Computed values

- alpha-quartz SiO2 (space group P3221), S on O's site next to a vacancy of Si, charge -1, spin 1/2, about C1 symmetry, nucleus: S with 1 O at 1.63 Å and 1 Si at 2.26 Å, part of the defect and with the most spin: HSE06 (remark: this charge is never the stable one; the isotropic part lacks core polarization) A_iso(³³S) 74.6 MHz, b(³³S) [A∥ = a + 2b] 64.9 MHz
- m-HfO2, substitutional niobium on the hafnium site next to a hydrogen interstitial, spin-polarized, total moment 1 μB at charge state +1 and 0 μB at charge state 0, not the lowest-energy structure but a metastable one at charge state +1: DD-r2SCAN + one-dimensional multiphonon theory with HSE06 coupling (remark: a lower electronic state was found; one vibration describes it poorly; the host also self-traps holes; such values missed their lab check badly, and real capture can be far faster) hole capture cross section by direct multiphonon emission at room temperature for the defect in charge state 0 7.8e-19 cm²